Within DFT-r2SCAN, Sr3Mg4Ga4 (space group Immm) is found to have an electrons per atom (filled shells, Ga 4s) of 1.6, a band centre from the Fermi level (filled shells, Ga 4s) of -6.00 eV, an electrons per atom (filled shells, Ga 4p) of 3.3 and a band centre from the Fermi level (filled shells, Ga 4p) of -1.53 eV.
Within r2SCAN+rVV10 shifted to the HSE06 gap, CsY2InS4 (space group P-6m2) is found to have a refractive index at long wavelengths of 2.44, an electronic permittivity of 5.95, a refractive index at 589 nm of 2.62, a birefringence at long wavelengths of 0.024, a birefringence at 589 nm of 0.030 and an onset of direct absorption at 1 per μm of 2.89 eV.
FeH₂Li₃O₁₀P₂V (space group P1, No. 1) was studied in r2SCAN+U, where its electrons per atom (filled shells, Fe 3d) equals 6.2, its band centre from the valence band top (filled shells, Fe 3d) equals -3.24 eV, its electrons per atom (filled shells, V 3d) equals 3.1, its band centre from the valence band top (filled shells, V 3d) equals -2.50 eV, its electrons per atom (filled shells, H 1s) equals 0.3 and its band centre from the valence band top (filled shells, H 1s) equals -7.43 eV.
Within DFT-r2SCAN, Cu₂GaSr₂ (space group Immm, No. 71) is found to have an absorption of a small sphere in water (400 to 700 nm) of 34 μm²/μm³ and an absorption of a small sphere in water (700 to 1350 nm) of 5.0 μm²/μm³.
Within DFT-r2SCAN, CaF₂ (space group P6̄2m, No. 189) is found to have a mean Bader basin volume (Ca) of 11.0 Å³ and a mean Bader basin volume (F) of 12.7 Å³.
F₈Mn₄O (space group Cc, No. 9) was studied in DFT-HSE06, where its calculated least direct gap equals 2.83 eV.
Within DFT-r2SCAN, Ba₂Si₄Sr₃ (space group P2₁/c, No. 14) is found to have a bulk modulus of 34 GPa.
Within DFT-r2SCAN, Ce2CoRu (space group Pmmn) is found to have an electrons per atom (filled shells, Ru 4d) of 7.2 and a band centre from the Fermi level (filled shells, Ru 4d) of -2.67 eV.
NiYZn (space group Pnma, No. 62) was studied in DFT-r2SCAN, where its states at the Fermi level equals 0.54 per eV per atom.
Within DFT-r2SCAN, Pd2AgGa6 (space group C2/m) is found to have a width of hyperbolic range of 0.00 eV and a mean interband ε2 from 800 to 2500 nm of 34.
Within DFT-r2SCAN, CCo₂LaSn₂Y (space group Cm, No. 8) is found to have an elastic constant (C44) of 37.2 GPa, an elastic constant (C55) of 53.7 GPa, an elastic constant (C66) of 38.1 GPa, an elastic constant (C15) of -3.7 GPa, an elastic constant (C25) of 13.2 GPa and an elastic constant (C35) of 6.2 GPa.
Within r2SCAN+rVV10, PdS₆V₂ (space group C2/m, No. 12) is found to have a bulk modulus of 49 GPa.
Au₂CuInO₆ (space group C2/c, No. 15) was studied in r2SCAN+rVV10, where its elastic constant (C46) equals 20.3 GPa.
Within DFT-r2SCAN, Ba₂H₆LiTc (space group P3̄m1, No. 164) is found to have a hole mass (in the ab plane) of 6.4 m_e and a hole mass (along c) of 18 m_e.
Within DFT-r2SCAN, CrFeHf (space group Imma, No. 74) is found to have a field gradient Vzz (Hf) of 2.69 ×10²¹ V/m², a field gradient's asymmetry (Hf) of 0.54, a quadrupole coupling size (Hf) of 219 MHz, a highest NQR line (Hf) of 45.5 MHz, a field gradient Vzz (Cr) of -2.90 ×10²¹ V/m² and a field gradient's asymmetry (Cr) of 0.08.
Within DFT-r2SCAN, SrAgPuS3 (space group Cmcm) is found to have an electron mass (along a) of 4.4 m_e and an electron mass (along c) of 29 m_e.